DFT results

Co$_{2}$Ga$_{2}$Sn (P$\bar{3}$m1); r²SCAN; nearest neighbours (Co–Ga): 2.39 Å; nearest neighbours (Co–Sn): 2.52 Å
CdCu$_{2}$GeS$_{2}$Se$_{2}$ (C2); r²SCAN; nearest neighbours (Cu–S): 2.27 Å; nearest neighbours (Ge–S): 2.27 Å; nearest neighbours (Ge–Se): 2.39 Å; nearest neighbours (Cd–S): 2.56 Å
O$_{7}$Pa$_{2}$Pb$_{2}$ (Cmmm); r²SCAN; nearest neighbours (Pa–O): 2.22 Å; nearest neighbours (Pb–O): 2.36 Å
Nb4In2CN (P-3m1); r²SCAN; nearest neighbours (Nb–N): 2.17 Å; nearest neighbours (Nb–C): 2.19 Å; nearest neighbours (Nb–In): 3.03 Å
Br$_{6}$PbSnTl (P$\bar{3}$1c); r²SCAN+rVV10; nearest neighbours (Sn–Br): 2.79 Å; nearest neighbours (Pb–Br): 3.03 Å; nearest neighbours (Tl–Br): 3.23 Å
AlBa$_{2}$Ga$_{4}$Zn$_{3}$ (P$\bar{4}$m2); r²SCAN; nearest neighbours (Zn–Ga): 2.64 Å; nearest neighbours (Ga–Al): 2.66 Å; nearest neighbours (Ba–Ga): 3.41 Å
AgGa$_{2}$ (P$\bar{3}$m1); r²SCAN; nearest neighbours (Ga–Ga): 2.75 Å; nearest neighbours (Ag–Ga): 2.76 Å
Cu$_{2}$TiZn (P4/mmm); r²SCAN; nearest neighbours (Cu–Zn): 2.53 Å; nearest neighbours (Ti–Cu): 2.69 Å
Br$_{4}$KMnRb (P2$_{1}$/m); r²SCAN+U+rVV10; nearest neighbours (Mn–Br): 2.49 Å; nearest neighbours (K–Br): 3.30 Å; nearest neighbours (Rb–Br): 3.38 Å
Mg$_{3}$Ni$_{2}$Sn$_{2}$ (R$\bar{3}$m); r²SCAN; nearest neighbours (Ni–Sn): 2.58 Å; nearest neighbours (Mg–Ni): 2.71 Å; nearest neighbours (Mg–Mg): 2.91 Å
C$_{10}$H$_{11}$BrN$_{3}$O$_{3}$Re (P$\bar{1}$); r²SCAN+rVV10; nearest neighbours (N–H): 1.02 Å; nearest neighbours (C–H): 1.08 Å; nearest neighbours (C–N): 1.15 Å; nearest neighbours (C–O): 1.15 Å; nearest neighbours (Re–C): 1.89 Å; nearest neighbours (H–Br): 2.59 Å
In$_{3}$Sn (I4/mmm); r²SCAN; nearest neighbours (In–In): 3.33 Å; nearest neighbours (In–Sn): 3.33 Å